First-principles data

Crystal	Space group	System	Theory	Result
Hf1 O8 Sn1 Zn4	P2/m, no. 10	-	r²SCAN	ρ 6.999 g/cc; average nearest-neighbor distance ⟨d$_{NN}$⟩ 1.960 Å; unit cell dimension a 5.211 Å; lattice constant b 3.252 Å; unit-cell edge length c 9.614 Å; lattice angle β of the conventional cell 90.21 deg
inverse perovskite Ba$_3$PbO	Pm-3m, no. 221	(001) in-plane biaxial strain of -2.4%	GGA-PBEsol	ρ 6.791 g/cc; average nearest-neighbor distance ⟨d$_{NN}$⟩ 2.894 Å; minimum first-shell distance around Pb 3.752 Å; longest Pb–neighbour distance in the first coordination sphere 3.827 Å; (001) out-of-plane strain 1.434 %
Co1 Cu7 In4	P-3m1, no. 164	-	r²SCAN	ρ 9.157 g/cc; average nearest-neighbor distance ⟨d$_{NN}$⟩ 2.623 Å; unit cell dimension a 4.305 Å; unit-cell edge length c 10.88 Å; average distance from the Co site to its 8 nearest neighbors 2.675 Å
Ag1 Ta3	Pm-3m, no. 221	-	GGA-PBEsol	ρ 15.58 g/cc; average nearest-neighbor distance ⟨d$_{NN}$⟩ 2.905 Å; unit cell dimension a 4.109 Å; average distance from the Ta site to its 12 nearest neighbors 2.905 Å
Cl1 Cs1 F1 K1	P4/mmm, no. 123	-	GGA-PBEsol	ρ 2.945 g/cc; average nearest-neighbor distance ⟨d$_{NN}$⟩ 2.961 Å; unit cell dimension a 4.643 Å; unit-cell edge length c 5.922 Å; average distance from the K site to its 6 nearest neighbors 3.176 Å
Ag3 Au3 Sn2	R3m, no. 160	-	GGA-PBEsol	ρ 12.92 g/cc; average nearest-neighbor distance ⟨d$_{NN}$⟩ 2.864 Å; unit cell dimension a 4.718 Å; unit-cell edge length c 23.04 Å; average Au-site bond length (first coordination sphere) 3.034 Å
Al1 Au1 Cl1 P1	R3m, no. 160	-	PBE+D3(BJ)	ρ 6.255 g/cc; average nearest-neighbor distance ⟨d$_{NN}$⟩ 2.505 Å; unit cell dimension a 3.670 Å; unit-cell edge length c 19.83 Å; average distance from the Cl site to its 3 nearest neighbors 2.668 Å
Co2 Ni1 Ru3	P4/mmm, no. 123	-	GGA-PBE	ρ 10.61 g/cc; average nearest-neighbor distance ⟨d$_{NN}$⟩ 2.534 Å; unit cell dimension a 3.030 Å; unit-cell edge length c 8.177 Å; average Ru-site bond length (first coordination sphere) 2.617 Å
Ge1 Hf1 Si3 W3	Pm, no. 6	-	GGA-PBE	ρ 11.97 g/cc; average nearest-neighbor distance ⟨d$_{NN}$⟩ 2.546 Å; unit cell dimension a 4.884 Å; lattice constant b 4.209 Å; unit-cell edge length c 5.986 Å; lattice angle β of the conventional cell 92.11 deg
Al1 As1 Ga1 Sb1	R3m, no. 160	-	GGA-PBE	ρ 4.557 g/cc; average nearest-neighbor distance ⟨d$_{NN}$⟩ 2.543 Å; unit cell dimension a 4.224 Å; unit-cell edge length c 20.76 Å; average distance from the As site to its 4 nearest neighbors 2.537 Å
TiWMo2S8	P3m1	-	PBE+D3(BJ)	ρ 5.373 g/cc; average nearest-neighbor distance ⟨d$_{NN}$⟩ 2.404 Å; unit cell dimension a 3.182 Å; unit-cell edge length c 23.96 Å; average distance from the Ti site to its 6 nearest neighbors 2.394 Å
SrAgSBr	P4/nmm	-	r²SCAN	ρ 4.928 g/cc; average nearest-neighbor distance ⟨d$_{NN}$⟩ 2.871 Å; unit cell dimension a 5.067 Å; unit-cell edge length c 8.070 Å; average distance from the Br site to its 4 nearest neighbors 3.096 Å